Simulation summary

PdCuGa6 in C2/m was studied in r²SCAN, where its reflectance at 450 nm equals 73 %, its reflectance at 550 nm equals 70 %, its reflectance at 633 nm equals 69 % and its reflectance at 650 nm equals 69 %.
Within r²SCAN, Y2BC2 in I4/mmm, No. 139 is found to have a reflectance at 450 nm of 27 %, a reflectance at 550 nm of 38 %, a reflectance at 633 nm of 39 % and a reflectance at 650 nm of 39 %.
Within r²SCAN, Zr2TiC2 in C2/m, No. 12 is found to have a reflectance at 450 nm of 42 %, a reflectance at 550 nm of 40 %, a reflectance at 633 nm of 39 % and a reflectance at 650 nm of 40 %.
Within r²SCAN, Mg8GaSn2 in C2/m, No. 12 is found to have a reflectance at 450 nm of 75 %, a reflectance at 550 nm of 71 %, a reflectance at 633 nm of 70 % and a reflectance at 650 nm of 70 %.
Within r²SCAN, La2Ni2SbP in P-6m2 is found to have a reflectance at 450 nm of 37 %, a reflectance at 550 nm of 43 %, a reflectance at 633 nm of 48 % and a reflectance at 650 nm of 46 %.
Within r²SCAN+rVV10, Ba4Pt2Cl in R-3m, No. 166 is found to have a reflectance at 450 nm of 16 %, a reflectance at 550 nm of 15 %, a reflectance at 633 nm of 33 % and a reflectance at 650 nm of 38 %.
Within r²SCAN, La2Ag2Zn3 in C2/m is found to have a reflectance at 450 nm of 59 %, a reflectance at 550 nm of 61 %, a reflectance at 633 nm of 64 % and a reflectance at 650 nm of 65 %.
Within r²SCAN, Sc5PTe4 in R-3m, No. 166 is found to have a reflectance at 450 nm of 29 %, a reflectance at 550 nm of 25 %, a reflectance at 633 nm of 20 % and a reflectance at 650 nm of 19 %.
Ba2PdPt in P21/m was studied in r²SCAN, where its reflectance at 450 nm equals 40 %, its reflectance at 550 nm equals 43 %, its reflectance at 633 nm equals 40 % and its reflectance at 650 nm equals 40 %.
Mg5Rh4Cu in P4/mmm, No. 123 was studied in r²SCAN, where its reflectance at 450 nm equals 58 %, its reflectance at 550 nm equals 61 %, its reflectance at 633 nm equals 63 % and its reflectance at 650 nm equals 64 %.
Within r²SCAN, Ca2RhGa3 in R-3m is found to have a reflectance at 450 nm of 50 %, a reflectance at 550 nm of 54 %, a reflectance at 633 nm of 59 % and a reflectance at 650 nm of 61 %.
TiV3Mo4 in P4/mmm, No. 123 was studied in r²SCAN, where its reflectance at 450 nm equals 57 %, its reflectance at 550 nm equals 61 %, its reflectance at 633 nm equals 59 % and its reflectance at 650 nm equals 59 %.
Within r²SCAN, YZn in Cmcm, No. 63 is found to have a reflectance at 450 nm of 38 %, a reflectance at 550 nm of 58 %, a reflectance at 633 nm of 61 % and a reflectance at 650 nm of 60 %.
CoGaAl2 in Cmcm, No. 63 was studied in r²SCAN, where its reflectance at 450 nm equals 57 %, its reflectance at 550 nm equals 53 %, its reflectance at 633 nm equals 54 % and its reflectance at 650 nm equals 54 %.
SrNi2P in R-3m, No. 166 was studied in r²SCAN, where its reflectance at 450 nm equals 43 %, its reflectance at 550 nm equals 43 %, its reflectance at 633 nm equals 51 % and its reflectance at 650 nm equals 52 %.
Sc3AsP2 in P-3m1, No. 164 was studied in r²SCAN, where its reflectance at 450 nm equals 40 %, its reflectance at 550 nm equals 43 %, its reflectance at 633 nm equals 41 % and its reflectance at 650 nm equals 41 %.
MgCoSi2 in Cmcm, No. 63 was studied in r²SCAN, where its reflectance at 450 nm equals 50 %, its reflectance at 550 nm equals 52 %, its reflectance at 633 nm equals 47 % and its reflectance at 650 nm equals 47 %.
Within r²SCAN, La3Ni3Ga in Cmcm is found to have a reflectance at 450 nm of 57 %, a reflectance at 550 nm of 57 %, a reflectance at 633 nm of 59 % and a reflectance at 650 nm of 59 %.
Lu6Zn23 in Fm-3m, No. 225 was studied in r²SCAN, where its reflectance at 450 nm equals 60 %, its reflectance at 550 nm equals 62 %, its reflectance at 633 nm equals 62 % and its reflectance at 650 nm equals 63 %.
AcPtAl4Si2 in P4/mmm, No. 123 was studied in r²SCAN, where its reflectance at 450 nm equals 54 %, its reflectance at 550 nm equals 53 %, its reflectance at 633 nm equals 53 % and its reflectance at 650 nm equals 52 %.
LiMgPb2 in P4/mmm, No. 123 was studied in r²SCAN, where its reflectance at 450 nm equals 73 %, its reflectance at 550 nm equals 91 %, its reflectance at 633 nm equals 94 % and its reflectance at 650 nm equals 94 %.
ZrCu8In3 in R3m, No. 160 was studied in r²SCAN, where its reflectance at 450 nm equals 59 %, its reflectance at 550 nm equals 65 %, its reflectance at 633 nm equals 69 % and its reflectance at 650 nm equals 70 %.
Within r²SCAN, Y2Pd4AlSn3 in P-4m2, No. 115 is found to have a reflectance at 450 nm of 40 %, a reflectance at 550 nm of 43 %, a reflectance at 633 nm of 56 % and a reflectance at 650 nm of 57 %.
ZrRh4Al3 in R-3m, No. 166 was studied in r²SCAN, where its reflectance at 450 nm equals 40 %, its reflectance at 550 nm equals 47 %, its reflectance at 633 nm equals 49 % and its reflectance at 650 nm equals 49 %.